First-principles data

Formula & System & Method & Remark & Fragmentation energy at 0 K [eV] \\
\hline
bond cleavage in gaseous AsCl$_{2}$(SH)⁻ yielding AsCl(SH)⁻ and a neutral Cl atom & - & ωB97M-V//ωB97X-D3(BJ) & not checked against measurements & 3.13 \\
gas-phase dissociation SnCl2(NMe3)⁻ (in loosely held pieces) → SnCl(NMe3) + Cl⁻ & - & ωB97M-V//ωB97X-D3(BJ) & not checked against measurements & 1.27 \\
gas-phase reaction LuF$_{3}$⁻ → LuF$_{2}$ + F⁻ & - & ωB97M-V//ωB97X-D3(BJ) & not checked against measurements & 4.27 \\
gas-phase dissociation TiCl3(OSiMe3)⁻ → TiCl3⁻ + OSiMe3 & - & ωB97M-V//ωB97X-D3(BJ) & not checked against measurements & 4.98 \\
the gas-phase dissociation GaH2Br⁺ → GaHBr⁺ + H & - & ωB97M-V//ωB97X-D3(BJ) & not checked against measurements & 0.57 \\
gas-phase dissociation AlH2(hmds)⁻ → AlH(hmds) + H⁻ & hmds: bis(trimethylsilyl)amido & ωB97M-V//ωB97X-D3(BJ) & not checked against measurements & 3.11 \\
gas-phase reaction ReO$_{2}$Br⁻ → ReO$_{2}$ + Br⁻ & - & ωB97M-V//ωB97X-D3(BJ) & not checked against measurements & 3.43 \\
the gas-phase dissociation PH(OMe)⁻ → PH + OCH3⁻ & - & ωB97M-V//ωB97X-D3(BJ) & not checked against measurements & 2.74 \\
gas-phase dissociation RuEt⁻ → Ru⁻ + C2H5 & - & ωB97M-V//ωB97X-D3(BJ) & not checked against measurements; spin-contaminated; an atom's spin-orbit lowering may be too small & 1.88 \\
the gas-phase dissociation Zn(OH)(iPr-amd)⁺ → Zn(OH) + iPr-amd⁺ (rearranged) & iPr-amd: N,N'-diisopropylacetamidinato & ωB97M-V//ωB97X-D3(BJ) & not checked against measurements & 1.82 \\
gas-phase dissociation RhMeCl2⁺ → RhMeCl + Cl⁺ & - & ωB97M-V//ωB97X-D3(BJ) & not checked against measurements; a ground state's spin is unsure & 6.33 \\
the gas-phase dissociation Hf(NH2)2(NMe2)2⁺ → Hf(NH2)2(NMe2) + NMe2⁺ & - & ωB97M-V//ωB97X-D3(BJ) & not checked against measurements; a ground state's spin is unsure; the ion is taken intact, though it has a lower isomer & 5.82 \\
gas-phase fragmentation reaction [GeF(OH)$_{2}$]⁺ → [OH]⁺ + GeF(OH) & - & ωB97M-V//ωB97X-D3(BJ) & not checked against measurements & 6.44 \\
gas-phase dissociation SnH(OMe)2⁺ → SnH(OMe) + OCH3⁺ (rearranged) & - & ωB97M-V//ωB97X-D3(BJ) & not checked against measurements & 1.53 \\
gas-phase dissociation HfCl3(OPh)⁺ → HfCl3⁺ + OPh & - & ωB97M-V//ωB97X-D3(BJ) & not checked against measurements & 3.90 \\
dissociation of LuI⁺ in vacuum into a neutral lutetium atom and a singly charged iodine cation & - & ωB97M-V//ωB97X-D3(BJ) & not checked against measurements; includes a large, rough spin-orbit shift; an atom's spin-orbit lowering may be too small & 7.13 \\
gas-phase dissociation Si(NMe2)2(NEtMe)⁻ → Si(NMe2)2 + NEtMe⁻ & - & ωB97M-V//ωB97X-D3(BJ) & not checked against measurements & 2.45 \\
gas-phase dissociation Li(OAc)⁺ → Li + OAc⁺ (rearranged) & - & ωB97M-V//ωB97X-D3(BJ) & not checked against measurements & 3.76 \\
the gas-phase dissociation GeMe3(NMe2)⁺ → GeMe3⁺ + NMe2 & - & ωB97M-V//ωB97X-D3(BJ) & not checked against measurements & 2.24 \\
gas-phase dissociation Et2S2⁺ → CH3CH2SSCH2CH2 + H⁺ & parent molecule: diethyl disulfide & ωB97M-V//ωB97X-D3(BJ) & not checked against measurements & 9.88 \\
gas-phase dissociation AlH2(OMe)⁺ → AlH(OMe)⁺ + H & - & ωB97M-V//ωB97X-D3(BJ) & not checked against measurements & 0.56 \\
gas-phase dissociation InMe3(CO)⁺ → InMe3⁺ + CO & - & ωB97M-V//ωB97X-D3(BJ) & not checked against measurements & 0.33 \\
the gas-phase dissociation Ir(acac)(CO)⁺ → Ir(acac)⁺ + CO & acac: acetylacetonato & ωB97M-V//ωB97X-D3(BJ) & not checked against measurements; far from the other functionals & 2.30 \\
gas-phase dissociation Sn(OH)(acac)⁺ → Sn(acac) + OH⁺ & acac: acetylacetonato & ωB97M-V//ωB97X-D3(BJ) & not checked against measurements & 8.94 \\
bond cleavage in gaseous SnF$_{3}$I⁻ yielding SnF$_{3}$⁻ and a neutral I atom & - & ωB97M-V//ωB97X-D3(BJ) & not checked against measurements & 0.91 \\
gas-phase dissociation MoCpH(CO)2⁻ → MoH(CO)2 + Cp⁻ & - & ωB97M-V//ωB97X-D3(BJ) & not checked against measurements & 4.35 \\
gas-phase dissociation Ru(allyl)(CO)3⁻ → Ru(CO)3⁻ + allyl & - & ωB97M-V//ωB97X-D3(BJ) & not checked against measurements; far from the other functionals & 3.01 \\
gas-phase dissociation c-C4H3F5⁻ (much stretched) → C4H2F5⁻ (SMILES FC1[CH]C(F)(F)C1(F)F) + H & parent molecule: 1,1,2,2,3-pentafluorocyclobutane & ωB97M-V//ωB97X-D3(BJ) & not checked against measurements; the ion is at best metastable & 1.31 \\
Si(SiCl$_{3}$)⁻(g) → Si(g) + SiCl$_{3}$⁻(g) & - & ωB97M-V//ωB97X-D3(BJ) & not checked against measurements & 2.12 \\
gas-phase dissociation Ru(EtCp)Et(CO)⁺ → Ru(EtCp)Et + CO⁺ & - & ωB97M-V//ωB97X-D3(BJ) & not checked against measurements & 9.35 \\
gas-phase dissociation InMeF⁻ → InMe + F⁻ & - & ωB97M-V//ωB97X-D3(BJ) & not checked against measurements & 2.22 \\
gas-phase dissociation Fe(CO)3(CNMe)⁺ → Fe(CO)2(CNMe) + CO⁺ & CNMe: methyl isocyanide & ωB97M-V//ωB97X-D3(BJ) & not checked against measurements; the double hybrid and the other functionals disagree; a ground state's spin is unsure & 9.38 \\